Simulation summary

crystal	space group	case	method	calculated band gap Eg [eV]
B7N4P3	I-4m2	+3% uniaxial strain along [100]	DFT-HSE06	1.4